{"formula": "GaAlSTeSe", "sg": "P1", "case": "under biaxial strain of -1.5% in the (100) plane, other dimensions fixed", "xc": "PBEsol", "effective mass of electrons [m₀]": 0.26}
{"formula": "C10H6O2", "sg": "P-1", "case": "pressurized to 0.5 GPa", "xc": "r2SCAN+D3(BJ)", "effective mass of electrons [m₀]": 2.09}
{"formula": "Sn2BiScSe2S3", "sg": "Cm", "case": "(001) in-plane biaxial strain of +1.2%", "xc": "r²SCAN", "effective mass of electrons [m₀]": 0.22}
{"formula": "PdS6Br2", "sg": "P-1", "case": "-1% strain applied along the [001] axis", "xc": "rev-vdW-DF2", "remark": "doubtful", "effective mass of electrons [m₀]": 1.09}
{"formula": "C6H18Cl4P2Si", "sg": "P21/c", "case": "pressurized to 0.5 GPa", "xc": "r2SCAN+D3(BJ)", "remark": "doubtful", "effective mass of electrons [m₀]": 2.45}
{"formula": "silver gallium telluride", "sg": "I-42d", "case": "(001) in-plane biaxial strain of +1.5%", "xc": "PBEsol", "remark": "doubtful: the gap is so narrow that the bands may be inverted", "effective mass of electrons [m₀]": 0.03}
{"formula": "copper tantalum vanadium telluride Cu6TaVTe8", "sg": "P-4m2", "case": "under biaxial strain of +3% in the (110) plane, other dimensions fixed", "xc": "r²SCAN", "effective mass of electrons [m₀]": 1.32}
{"formula": "molybdenum disulfide", "sg": "P-6m2", "case": "pressurized to 2 GPa", "xc": "vdW-DF-cx", "effective mass of electrons [m₀]": 0.63, "expt.": "MoS2 (P63/mmc): electron mass 0.85 m_e (approximate, electron-doped surface layer, density of order 1e13 cm-2, ARPES)"}
{"formula": "Bi4S3Te3", "sg": "Cm", "case": "-1.5% biaxial strain in the (0001) plane", "xc": "rev-vdW-DF2", "remark": "doubtful: it relaxed to a cell whose proportions differ from the given one's by over 8%", "effective mass of electrons [m₀]": 0.18}
{"formula": "iron trigallide", "sg": "P42/mnm", "case": "+2.25% shear deformation between [100] and [001]", "xc": "r²SCAN", "effective mass of electrons [m₀]": 0.95}
{"formula": "Mg2AsBiO6", "sg": "R3", "xc": "PBEsol", "effective mass of electrons [m₀]": 0.73}
{"formula": "AuNCO", "sg": "Cmcm", "xc": "optB86b-vdW+U", "effective mass of electrons [m₀]": 0.78}
{"formula": "zirconia", "sg": "P3121", "xc": "WC", "effective mass of electrons [m₀]": 0.98}
{"formula": "hexagonal lithium peroxide", "case": "(10-10) in-plane biaxial strain of -4.5%", "xc": "r²SCAN", "effective mass of electrons [m₀]": 1.02}
{"formula": "Ga4TeSeS2", "case": "freestanding sheet, uniaxial strain of -1.5% parallel to the shortest primitive vector", "xc": "MS2", "effective mass of electrons [m₀]": 0.35}
{"formula": "Pb3STeSe", "sg": "C2/m", "case": "(100) in-plane biaxial strain of -1.2%", "xc": "AM05", "effective mass of electrons [m₀]": 0.13}
{"formula": "anticotunnite lithium oxide", "case": "+1.5% strain applied along the [001] axis", "xc": "PBEsol", "remark": "doubtful: the differences between the cells may be largely numerical noise or rounding", "effective mass of electrons [m₀]": 0.78}
{"formula": "LiHTe", "sg": "Pmc21", "xc": "LAK", "remark": "doubtful", "effective mass of electrons [m₀]": 0.46}
{"formula": "In3Ga4P6As", "sg": "Cm", "case": "(100) in-plane biaxial strain of -2.25%", "xc": "PBEsol", "effective mass of electrons [m₀]": 0.08}
{"formula": "aluminum selenide Al2Se5", "sg": "C2/m", "case": "pressurized to 4.5 GPa", "xc": "r2SCAN+D3(BJ)", "effective mass of electrons [m₀]": 0.26}
{"formula": "C32H34N2O2S2", "sg": "P-1", "case": "pressurized to 3 GPa", "xc": "r2SCAN+rVV10", "remark": "doubtful", "effective mass of electrons [m₀]": 1.62}
{"formula": "beryllium cadmium telluride BeCd5Te6", "sg": "P3m1", "xc": "PBEsol", "effective mass of electrons [m₀]": 0.08}
{"formula": "CuSbSeTe", "sg": "R-3m", "xc": "mTASK", "effective mass of electrons [m₀]": 0.17}
{"formula": "TiSiC2", "sg": "P63mc", "xc": "PBEsol", "effective mass of electrons [m₀]": 0.36}
{"formula": "zirconium tin sulfide Zr2SnS6", "sg": "P-3m1", "xc": "r2SCAN+D3(BJ)", "effective mass of electrons [m₀]": 0.57}
{"formula": "CdGaAsSe", "sg": "R3m", "xc": "r²SCAN", "effective mass of electrons [m₀]": 0.05}
{"formula": "GaSiO3", "sg": "P-31m", "xc": "HLE17", "effective mass of electrons [m₀]": 0.42}
{"formula": "cesium lead antimonide CsPbSb", "sg": "P63mc", "xc": "vdW-DF-C09", "remark": "doubtful", "effective mass of electrons [m₀]": 0.36}
{"formula": "hafnium tungstate", "sg": "P-3m1", "xc": "HSEsol", "effective mass of electrons [m₀]": 0.79}
{"formula": "K2TaSBr5", "sg": "I4mm", "xc": "PBEsol", "remark": "doubtful", "effective mass of electrons [m₀]": 0.96}
{"formula": "Mg3Hg3S4Se2", "sg": "P3m1", "xc": "PBEsol", "remark": "doubtful: the gap is so narrow that the bands may be inverted", "effective mass of electrons [m₀]": 0.08}
{"formula": "AgSc4AlSe8", "sg": "P-42m", "case": "+1.2% uniaxial strain along [100]", "xc": "LDA", "remark": "doubtful", "effective mass of electrons [m₀]": 1.92}